β-magnesium pyrovanadate; r2SCAN meta-GGA; depth of the self-trapped electron's level: 1.76 eV; electron self-trapping energy: 0.82 eV; depth of the level of an electron self-trapped on V: 1.76 eV